Computed values

Compound  Symmetry  Theory  Remark  E_mix (ref. PtAl and PtGa, both Pm-3m) [meV/atom]
Pt4Al3Ga  Im-3m  vdW-DF3-opt2  doubtful: the cell and its end members may not have kept one structure  11.86
Pt2AlGa  P4/mmm  LDA  doubtful: it includes the strain energy of another functional's geometry  10.74